First-principles data

Calculations on Na3AgI4 (P-43m) with GGA-PBEsol yield a mixing energy relative to AgI and NaI in the F$\bar{4}$3m structure of 6.966 meV per atom.